We ran transition-state theory on optB88-vdW//r²SCAN+rVV10 (no better than guessing on published processes) on the initial uptake of tetrakis(tert-butoxo)hafnium with no inhibitor on Ru(0001)-(2×2)-O (0.25 ML, hcp hollows) vs. amorphous HfO2 with 6.7 OH nm⁻² (precursor pressure at the surface 10 Pa) (remark: r2SCAN+rVV10 missed its lab check on sticking probabilities; first steps on ideal surfaces, not a film's selectivity; one patch of a glass that a learned potential made; this approach missed its lab check on selectivity; uptake on O-covered Ru may be too high) and found that its log10 of the uptake rate on O-covered Ru over that on HfO2 at 150 °C is 0.0, its log10 of the uptake rate on O-covered Ru over that on HfO2 at 250 °C is 0.0 and its log10 of the uptake rate on O-covered Ru over that on HfO2 at 350 °C is -0.6.